Computed values

1. [Y(NO$_{3}$)(OH)(H$_{2}$O)$_{5}$]+ in water, dodecahedral, singlet, ligand bound by 2 O; ligand, in any protonation state: nitrate: B3LYP-D4/C-PCM with 12 explicit outer waters mean yttrium–ligand oxygen bond length 2.563 Å, mean Y–O(hydroxo) distance 2.235 Å, average yttrium–water bond length 2.402 Å, number of hydrogen bonds accepted from the solute by outer-shell water molecules 9, n$_{HB}$ accepted from outer-shell waters 5
2. MoO$_{2}$Cl$_{2}$ on non-hydrogen-terminated diamond(100)(2×1) with symmetric dimer rows, undissociated, 0.99 molecules/nm²: RPBE-D3//r2SCAN+rVV10 (remark: the same calculation in r2SCAN+rVV10 missed its lab check; partly dissociated, with a bond stretched by over 18%) energy of adsorption, negative when adsorption is favorable -2.33 eV
3. nitrogen substituting for oxygen in amorphous gallium zinc oxide with Ga:Zn = 2:1, average over sites: DFT (r2SCAN) (remark: a learned potential made the glass; not checked against measurements, and a related check on crystals missed; a single hole may be bound too weakly) (+/0) donor level below the conduction band 1.37 eV, (0/-) acceptor level below the conduction band 1.00 eV, (+/0) donor level above the valence band 0.49 eV, (0/-) acceptor level above the valence band 0.86 eV
4. monoclinic hafnium(IV) oxide [P2$_{1}$/c], substitutional tin on the hafnium site complexed with the oxygen self-interstitial, -1 charge state, S = 1/2, symmetry close to C1: PBEsol on HSE06 geometries (remark: this charge is never the stable one) total hafnium spin population -0.02 electrons, total oxygen spin population 1.02 electrons, total tin spin population 0.00 electrons
5. Al-site Mo near the a-Al$_{2}$O$_{3}$/a-InGa$_{3}$Zn$_{2}$O$_{8}$ interface, z = 0.0 Å into a-InGa$_{3}$Zn$_{2}$O$_{8}$ (z = 0 at interface 1), bonding neighbors: 5 O: TASK (remark: one site in one model; shallow levels aren't counted) stable charge state at the VBM of amorphous InGa$_{3}$Zn$_{2}$O$_{8}$ 3 e, stable charge state at the CBM of amorphous InGa$_{3}$Zn$_{2}$O$_{8}$ 1 e
6. SiO$_{2}$/4H-SiC(1$\bar{1}$00), O atom (bonded to 2 Si at 1.61 to 1.62 Å with an angle of 146°; 5.2 Å from the defect's centre; 6.0 Å into the amorphous SiO2 from the other interface) at an O vacancy (charge 0; 4.6 Å into the amorphous SiO2 from the interface) in a stack: HSE06 ΔSCF (remark: atoms' shifts narrowly missed their lab check; one small model of the interface) O 1s core-level shift relative to the same atom in the defect-free structure -0.02 eV
7. nitrogen at a coherent Σ3 (111)[1$\bar{1}$0] twin boundary in face-centered cubic iridium, interstitially segregated, 3.12 solute atoms per square nanometre: PBEsol + spin-orbit coupling + Landauer transport (remark: the same calculation in r2SCAN missed its lab check on pure metals' clean boundaries; may not be converged) solute contribution to the specific grain boundary resistance 0.21 fΩ m², specific resistance 0.347 fΩ m², average reflection probability R 38.6 %, ballistic Landauer conductance per unit area 1.113 ×10¹⁵ S/m²
8. gaseous SiCl2(OSiMe3), name: dichloro(trimethylsiloxo)silicon: CCSD(T)//ωB97X-D3(BJ) (remark: not checked against measurements) vertical ionization energy 8.62 eV, adiabatic ionization potential 6.95 eV, EA (vertical) 1.44 eV, adiabatic electron affinity (EA_a) 2.56 eV, anion vertical electron detachment energy (VEDE) 3.58 eV